amorphous Al2O3 with 7.2 OH per 100 Å² of surface, WOCl4 adsorbed on a full inhibitor layer of (dimethylamino)trimethylsilane (bound by SiMe3(NMe2) + H* → SiC3H9* + C2H7N; 2.7 per nm²), less one molecule per cell,, 1.11 nm² supercell
functional: r2SCAN+rVV10
remark: one patch of a glass that a learned potential made; the adsorbed precursor has a lower state, perhaps behind a barrier; the slab has a lower form
nearest-neighbour distance from the molecule's Cl to surface H: 2.39 Å
nearest-neighbour distance from the molecule's W to surface O: 2.08 Å
h(W) of the precursor above the uppermost heavy atom of the unperturbed layer: -1.6 Å
total Bader charge of the adsorbed molecule: -0.21 e

Si(100)-(2×1) with one Si–NH2 and one Si–H per dimer and all Si–NH2 sites along the same edge of the row, HfCl4 adsorbed on a full inhibitor layer of butanethiol (bound by BuSH + NH2* → C4H9S* + NH3; 3.4 per nm²), less one molecule per cell,, 1.18 nm² supercell
functional: r2SCAN+rVV10
nearest-neighbour distance from the molecule's Cl to surface H: 2.55 Å
shortest distance from the molecule's Hf to an inhibitor's S: 2.82 Å
nearest-neighbour distance from the molecule's Hf to surface N: 2.43 Å
h(Hf) of the precursor above the uppermost heavy atom of the unperturbed layer: -1.6 Å